DFT results

Cs2MoCl5 in P4/mmm
functional: DFT (PBEsol)
remark: not the ground state
ΔH_f: -1.51 eV/atom

AgSc4AlSe8 in P-42m
functional: r2SCAN meta-GGA
ΔH_f: -1.38 eV/atom

TaNiGa in P-62m
functional: HSE06 hybrid DFT
remark: doubtful: it includes the strain energy of another functional's geometry
ΔH_f: -0.37 eV/atom

LaNiRuSn2 in I-4m2
functional: TM
ΔH_f: -0.45 eV/atom

Hg3SSeTe in P3m1
functional: DFT (PBEsol)
ΔH_f: -0.16 eV/atom

Ti2AgPdGa2 in P-6m2
functional: HSE06 hybrid DFT
remark: doubtful: it includes the strain energy of another functional's geometry
ΔH_f: -0.44 eV/atom

ScYTl2Te3S in Pm
functional: optB88-vdW
remark: doubtful: it includes the strain energy of another functional's geometry
ΔH_f: -1.17 eV/atom

Ti3Cd in P6_3/mmc
functional: HSE06 hybrid DFT
ΔH_f: 0.12 eV/atom

Pd5AlGe in P4/mmm
functional: optB88-vdW
ΔH_f: -0.56 eV/atom

Mo3ZrSe8 in P-3m1
functional: r2SCAN meta-GGA
remark: doubtful: it includes the strain energy of another functional's geometry
ΔH_f: -0.69 eV/atom

Y2CoPdC in P4/mmm
functional: PET-OMat-S (machine-learned potential)
ΔH_f: -0.59 eV/atom

Ti6HfV2In3 in Cmmm
functional: PET-OMat-S (machine-learned potential)
ΔH_f: -0.08 eV/atom

SnGe2Pb2 in Imm2
functional: r2SCAN meta-GGA
ΔH_f: 0.18 eV/atom

Al3Ge in Fm-3m
functional: HSE06 hybrid DFT
ΔH_f: 0.22 eV/atom

Sc2Cu2Zn in Immm
functional: optB88-vdW
remark: doubtful: it includes the strain energy of another functional's geometry
ΔH_f: -0.30 eV/atom

Be4CdTe5 in I-4m2
functional: r2SCAN meta-GGA
ΔH_f: -0.45 eV/atom